a free-standing (111) film of 5 cation layers cut from monoclinic (P21/c) Hf0.5Zr0.5O2, Hf and Zr in alternate planes, 1×2 cell, bare; one-shot HSE06 on r²SCAN+rVV10 orbitals and geometries (remark: not checked against measurements; the k-mesh can miss a band edge); electron affinity (from the bulk band edge, mean of both faces): 2.56 eV
t-ZrO2 (112) slab in vacuum (P42/nmc, 8 cation layers), indexing cell: 3.6 × 3.6 × 5.2 Å, surface substitution: O → 2 F, count on each face: 3 per 37 Å² cell; r²SCAN+rVV10 (remark: not checked against measurements; it may have no barrier to the lower form; only metastable; the k-mesh can miss a band edge); electron affinity (from the bulk band edge, mean of both faces): 5.25 eV
t-HfO2 (112) slab in vacuum (P42/nmc, 12 cation layers), Miller indices referred to a 3.6 × 3.6 × 5.2 Å cell, clean surface, symmetry-constrained; r²SCAN+rVV10 (remark: not checked against measurements; keeps its phase only while its symmetry is held; the k-mesh can miss a band edge); electron affinity (from the bulk band edge, mean of both faces): 0.96 eV